Simulation summary

wurtzite GaN (space group P63mc), Rh on Ga's site, charge 0, spin 1, about C3v symmetry, nucleus: Ga with 4 N at 1.94 to 1.95 Å, 6.39 Å from the atom with the most spin, mean of 6 alike; r²SCAN on HSE06 geometries; ⁶⁹Ga quadrupole coupling constant 3.08 MHz; integrated spin magnetization in the atom's Voronoi volume 0.001 electrons